## HF<sub>2</sub>⁻-induced splitting of Ti(OH)F<sub>2</sub>-OTi(OH)<sub>3</sub> (TiO<sub>2</sub> model cluster) at its Ti–O bond under aqueous conditions, with 3 extra explicit water molecules and 1 M etchant, route where the new group first attaches to the metal
ωB97M-V/C-PCM//B3LYP-D4 results
remark: this method missed its lab check; includes the metal's uptake of water; the metal may hold too few waters; forms with a further bridge, which can be much lower, were left out
Gibbs energy of the third intermediate relative to the separated reactants (with the bond whole and a new group other than water on the metal, 25 °C): -79.1 kJ/mol
Gibbs energy of the fourth transition state relative to the separated reactants (Ti-O breaks, 25 °C): -41.9 kJ/mol
Gibbs energy of the product complex relative to the separated reactants (25 °C): -72.8 kJ/mol

## rupture of the Si–N linkage upon H<sub>2</sub>F<sub>3</sub>⁻ attack on Si(NHSiH<sub>3</sub>)F<sub>2</sub>–NHSiH<sub>3</sub> (a molecular model of silicon nitride) in aqueous media, explicit solvation by 3 further H2O, 1 mol dm⁻³ etchant, by an associative mechanism
ωB97M-V/C-PCM//B3LYP-D4 results
remark: this method missed its lab check
Gibbs energy of the third intermediate relative to the separated reactants (adduct, 25 °C): -19.6 kJ/mol
Gibbs energy of the fourth intermediate relative to the separated reactants (adduct, 25 °C): -60.7 kJ/mol
Gibbs energy of the product complex relative to the separated reactants (25 °C): -91.9 kJ/mol

## the aqueous cleavage of the Zr-O bond of Zr(OH)3-OSi(OH)3 (a cluster model of a silicate of Zr) by H2O2 (keeping its O-O bond), 3 further explicit waters, etchant at 1 mol/L, a path on which the metal first binds the new group
LC-ωPBE-D3(BJ)/SMD//B3LYP-D4 results
remark: this method missed its lab check; includes the metal's uptake of water; the metal may hold too few waters; forms with a further bridge, which can be much lower, were left out
Gibbs energy of the third intermediate relative to the separated reactants (with the bond whole and a new group other than water on the metal, 25 °C): -48.5 kJ/mol
Gibbs energy of the fourth transition state relative to the separated reactants (2 H transfers, 25 °C): -9.6 kJ/mol
Gibbs energy of the fourth intermediate relative to the separated reactants (with the bond whole and a new group other than water on the metal, 25 °C): -12.8 kJ/mol
Gibbs energy of the fifth transition state relative to the separated reactants (Zr-O breaks, 25 °C): 6.4 kJ/mol
Gibbs energy of the product complex relative to the separated reactants (25 °C): -15.9 kJ/mol

## rupture of the Si–N linkage upon HF<sub>2</sub>⁻ attack on Si(NH<sub>2</sub>)<sub>2</sub>F–NHSiH<sub>3</sub> (a molecular model of silicon nitride) in aqueous media, explicit solvation by 6 further H2O, 1 mol dm⁻³ etchant, by an associative mechanism
PBE0-D3(BJ)/SMD//B3LYP-D4 results
remark: this method missed its lab check
Gibbs energy of the third intermediate relative to the separated reactants (adduct, 25 °C): -37.7 kJ/mol
Gibbs energy of the fourth transition state relative to the separated reactants (2 H transfers, 25 °C): -8.2 kJ/mol
Gibbs energy of the fourth intermediate relative to the separated reactants (adduct, 25 °C): -14.2 kJ/mol
Gibbs energy of the fifth transition state relative to the separated reactants (Si-N breaks, 25 °C): 5.3 kJ/mol

## solution-phase oxidation of the Ge-Ge linkage of Ge(OH)<sub>3</sub>-GeH<sub>3</sub> (a molecular cluster representing germanium) by CH3C(O)OOH together with HF in water, extra explicit H2O: 3, etchant: 1 M and preassociated, oxidation: multistep
r2SCAN-D4/SMD//B3LYP-D4 results
remark: this method missed its lab check
Gibbs energy of the third intermediate relative to the separated reactants (adduct, 25 °C): 39.8 kJ/mol
Gibbs energy of the fourth transition state relative to the separated reactants (Ge-O forms, Ge-Ge breaks, O-O breaks and H transfer, 25 °C): 45.9 kJ/mol
Gibbs energy of the product complex relative to the separated reactants (25 °C): -358.2 kJ/mol

## wet-etch step in which aqueous F⁻ breaks the Si-N bond of the SiCN cluster model Si(OH)<sub>3</sub>-N(CH<sub>3</sub>)SiH<sub>3</sub>, explicit solvation by 3 further H2O, 1 mol dm⁻³ etchant, by an associative mechanism
PBE0-D3(BJ)/SMD//B3LYP-D4 results
remark: this method missed its lab check
Gibbs energy of the third intermediate relative to the separated reactants (adduct, 25 °C): 39.5 kJ/mol
Gibbs energy of the fourth transition state relative to the separated reactants (Si-N breaks, 25 °C): 43.8 kJ/mol
Gibbs energy of the product complex relative to the separated reactants (25 °C): -12.1 kJ/mol

## wet-etch reaction in which aqueous HF<sub>2</sub>⁻ breaks the Si-Si bond of silicon modeled as a SiF<sub>3</sub>-SiH<sub>2</sub>F cluster, explicit solvation by 3 further H2O, 1 mol dm⁻³ etchant, by an associative mechanism
r2SCAN-D4/SMD//B3LYP-D4 results
remark: this method missed its lab check
Gibbs energy of the third intermediate relative to the separated reactants (adduct, 25 °C): -30.3 kJ/mol
Gibbs energy of the fourth transition state relative to the separated reactants (Si-Si breaks and H transfer, 25 °C): 20.3 kJ/mol
Gibbs energy of the product complex relative to the separated reactants (25 °C): -176.8 kJ/mol

## Si-N bond-breaking reaction in wet etching of silicon nitride by aqueous HF plus H<sub>3</sub>O⁺ (cluster model SiF<sub>3</sub>-NHSi(NH<sub>2</sub>)<sub>3</sub>), 3 extra explicit H2O, [preassociated etchant] = 1 M, associative mechanism
PBE0-D3(BJ)/SMD//B3LYP-D4 results
remark: this method missed its lab check
Gibbs energy of the third intermediate relative to the separated reactants (adduct, 25 °C): -83.4 kJ/mol
Gibbs energy of the fourth intermediate relative to the separated reactants (adduct, 25 °C): -73.9 kJ/mol
Gibbs energy of the fifth transition state relative to the separated reactants (Si-N breaks, 25 °C): -65.3 kJ/mol
Gibbs energy of the product complex relative to the separated reactants (25 °C): -99.1 kJ/mol

## H<sub>2</sub>F<sub>3</sub>⁻-induced splitting of Si(CH<sub>3</sub>)(NH<sub>2</sub>)<sub>2</sub>-NHSiH<sub>3</sub> (SiCN model cluster) at its Si–N bond under aqueous conditions, explicit solvation by 3 further H2O, 1 mol dm⁻³ etchant, by an associative mechanism
PBE0-D3(BJ)/SMD//B3LYP-D4 results
remark: this method missed its lab check
Gibbs energy of the third intermediate relative to the separated reactants (adduct, 25 °C): -40.6 kJ/mol
Gibbs energy of the fourth intermediate relative to the separated reactants (adduct, 25 °C): -16.9 kJ/mol
Gibbs energy of the fifth transition state relative to the separated reactants (H transfer, 25 °C): -17.7 kJ/mol
Gibbs energy of the fifth intermediate relative to the separated reactants (adduct, 25 °C): -15.8 kJ/mol
Gibbs energy of the sixth transition state relative to the separated reactants (Si-N breaks, 25 °C): -7.5 kJ/mol
Gibbs energy of the product complex relative to the separated reactants (25 °C): -61.1 kJ/mol

## Si-O bond breaking by H<sub>3</sub>PO<sub>4</sub>(aq) in SiO<sub>2</sub> modeled as a SiF<sub>3</sub>-OSi(OH)<sub>3</sub> cluster, explicit solvation by 2 further H2O, 1 mol dm⁻³ etchant, by an associative mechanism
PBE0-D3(BJ)/SMD//B3LYP-D4 results
remark: this method missed its lab check
Gibbs energy of the third intermediate relative to the separated reactants (adduct, 25 °C): 41.1 kJ/mol
Gibbs energy of the product complex relative to the separated reactants (25 °C): 23.7 kJ/mol

## neutral hydrolysis of the Si–O bond in the Zr silicate model cluster SiF<sub>3</sub>-OZr(OH)<sub>3</sub> in water, microsolvated by 3 additional waters, in pure water, associative channel
PBE0-D3(BJ)/SMD//B3LYP-D4 results
remark: this method missed its lab check; includes the metal's uptake of water; the metal may hold too few waters; forms with a further bridge, which can be much lower, were left out
Gibbs energy of the third intermediate relative to the separated reactants (adduct, 25 °C): -9.7 kJ/mol
Gibbs energy of the fourth intermediate relative to the separated reactants (adduct, 25 °C): -3.2 kJ/mol
Gibbs energy of the fifth transition state relative to the separated reactants (Si-O breaks, 25 °C): 14.5 kJ/mol
Gibbs energy of the product complex relative to the separated reactants (25 °C): -28.0 kJ/mol

## acid hydrolysis of the Si–N bond in the silicon nitride cluster model Si(NHSiH<sub>3</sub>)<sub>2</sub>F-NHSiH<sub>3</sub> by H<sub>3</sub>O⁺ in aqueous solution, explicit solvation by 3 further H2O, 1 mol dm⁻³ etchant, by an associative mechanism
ωB97M-V/SMD//B3LYP-D4 results
remark: this method missed its lab check
Gibbs energy of the third intermediate relative to the separated reactants (adduct, 25 °C): 32.1 kJ/mol
Gibbs energy of the fourth intermediate relative to the separated reactants (adduct, 25 °C): 6.8 kJ/mol

## OH⁻-mediated breaking of the Si–H bond of SiH<sub>2</sub>(NH<sub>2</sub>)–H in water (cluster model for H-rich nitride or polysilazane), explicit solvation by 3 further H2O, 1 mol dm⁻³ etchant, by an associative mechanism
PBE0-D3(BJ)/SMD//B3LYP-D4 results
remark: this method missed its lab check
Gibbs energy of the third intermediate relative to the separated reactants (adduct, 25 °C): 15.1 kJ/mol
Gibbs energy of the fourth transition state relative to the separated reactants (Si-H breaks, 25 °C): 40.0 kJ/mol
Gibbs energy of the fourth intermediate relative to the separated reactants (with the bond broken and a new group on the center, 25 °C): 10.6 kJ/mol
Gibbs energy of the fifth transition state relative to the separated reactants (Si-N breaks and 2 H transfers, 25 °C): 15.5 kJ/mol
Gibbs energy of the product complex relative to the separated reactants (25 °C): -72.3 kJ/mol

## Cd–Te bond oxidation in Cd(OH)(H<sub>2</sub>O)<sub>2</sub>-TeH (CdTe cluster model) by aqueous H<sub>2</sub>O<sub>2</sub>, multistep oxidation in 1 M etchant with 3 extra explicit solvent waters
r2SCAN-D4/SMD//B3LYP-D4 results
remark: this method missed its lab check; a structure keeps a stray imaginary mode; includes the metal's uptake of water; the metal may hold too few waters
Gibbs energy of the third intermediate relative to the separated reactants (with the bond whole and a new group other than water on the metal after the oxidant has split, 25 °C): -193.0 kJ/mol
Gibbs energy of the fourth transition state relative to the separated reactants (Te-O forms and 2 H transfers, 25 °C): -184.1 kJ/mol
Gibbs energy of the fourth intermediate relative to the separated reactants (with the bond whole and a new group other than water on the metal after the oxidant has split, 25 °C): -191.9 kJ/mol
Gibbs energy of the fifth transition state relative to the separated reactants (H transfer, 25 °C): -197.7 kJ/mol
Gibbs energy of the fifth intermediate relative to the separated reactants (with the bond whole and a new group other than water on the metal after the oxidant has split, 25 °C): -207.5 kJ/mol
Gibbs energy of the sixth transition state relative to the separated reactants (2 H transfers, 25 °C): -193.7 kJ/mol

## Hf–N bond scission in Hf(OH)<sub>3</sub>-NH<sub>2</sub> (oxidized Hf nitride surface cluster) by aqueous H<sub>2</sub>O<sub>2</sub> with retention of the O–O bond, with 3 extra explicit water molecules and 1 M etchant, route where the new group first attaches to the metal
LC-ωPBE-D3(BJ)/SMD//B3LYP-D4 results
remark: this method missed its lab check; includes the metal's uptake of water; the metal may hold too few waters
Gibbs energy of the third intermediate relative to the separated reactants (with the bond whole and a new group other than water on the metal, 25 °C): -127.3 kJ/mol
Gibbs energy of the fourth transition state relative to the separated reactants (Hf-N breaks, 25 °C): -73.8 kJ/mol
Gibbs energy of the product complex relative to the separated reactants (25 °C): -110.4 kJ/mol

## SiO<sub>2</sub> etching in water (cluster Si(OH)F<sub>2</sub>-OSi(OH)<sub>3</sub>, Si-O bond broken by 2 HF), 3 extra explicit H2O, [preassociated etchant] = 1 M, associative mechanism
PBE0-D3(BJ)/SMD//B3LYP-D4 results
remark: this method missed its lab check
Gibbs energy of the third intermediate relative to the separated reactants (adduct, 25 °C): 7.5 kJ/mol
Gibbs energy of the fourth intermediate relative to the separated reactants (adduct, 25 °C): -1.9 kJ/mol
Gibbs energy of the fifth transition state relative to the separated reactants (Si-O breaks, 25 °C): 13.1 kJ/mol
Gibbs energy of the product complex relative to the separated reactants (25 °C): -3.6 kJ/mol

## hydrolytic cleavage of the B–N bond of the BN cluster B(NH<sub>2</sub>)<sub>2</sub>-NHB(NH<sub>2</sub>)<sub>2</sub> in aqueous solution, aided by H<sub>3</sub>PO<sub>4</sub>, explicit solvation by 3 further H2O, 1 mol dm⁻³ etchant, by an associative mechanism
r2SCAN-D4/SMD//B3LYP-D4 results
remark: this method missed its lab check
Gibbs energy of the third intermediate relative to the separated reactants (adduct, 25 °C): -63.8 kJ/mol
Gibbs energy of the fourth transition state relative to the separated reactants (3 H transfers, 25 °C): -3.6 kJ/mol
Gibbs energy of the fourth intermediate relative to the separated reactants (adduct, 25 °C): -48.0 kJ/mol
Gibbs energy of the fifth transition state relative to the separated reactants (B-N breaks, 25 °C): -9.8 kJ/mol
Gibbs energy of the product complex relative to the separated reactants (25 °C): -89.0 kJ/mol

## reaction of SiF<sub>3</sub>-SiF<sub>3</sub> with H2O in water breaking the Si-Si bond (Si cluster model), microsolvated by 3 additional waters, in pure water, associative channel
ωB97M-V/C-PCM//B3LYP-D4 results
remark: this method missed its lab check
Gibbs energy of the third intermediate relative to the separated reactants (with the bond broken and a new group on the center, 25 °C): 27.6 kJ/mol
Gibbs energy of the product complex relative to the separated reactants (25 °C): -109.3 kJ/mol

## the aqueous cleavage of the B-N bond of B(NH2)2-NHB(NH2)2 (a cluster model of boron nitride) by H3PO4, 3 further explicit waters, etchant at 1 mol/L, associative path
ωB97M-V/SMD//B3LYP-D4 results
remark: this method missed its lab check
Gibbs energy of the third intermediate relative to the separated reactants (adduct, 25 °C): -33.8 kJ/mol
Gibbs energy of the fourth transition state relative to the separated reactants (B-N breaks, 25 °C): -3.3 kJ/mol
Gibbs energy of the product complex relative to the separated reactants (25 °C): -97.6 kJ/mol

## HF-mediated cleavage, with H<sub>3</sub>PO<sub>4</sub>, of the Si–N bond in the SiO_xN_y cluster Si(OSiH<sub>3</sub>)<sub>2</sub>(NH<sub>2</sub>)–NHSiH<sub>3</sub> in aqueous solution, 3 extra explicit H2O, [preassociated etchant] = 1 M, associative mechanism
ωB97M-V/SMD//B3LYP-D4 results
remark: this method missed its lab check
Gibbs energy of the third intermediate relative to the separated reactants (adduct, 25 °C): -74.6 kJ/mol
Gibbs energy of the fourth transition state relative to the separated reactants (Si-O breaks, 25 °C): -20.5 kJ/mol
Gibbs energy of the fourth intermediate relative to the separated reactants (adduct, 25 °C): -30.2 kJ/mol
Gibbs energy of the fifth transition state relative to the separated reactants (Si-O forms, 25 °C): -3.4 kJ/mol
Gibbs energy of the fifth intermediate relative to the separated reactants (adduct, 25 °C): -43.8 kJ/mol
Gibbs energy of the sixth intermediate relative to the separated reactants (adduct, 25 °C): -55.5 kJ/mol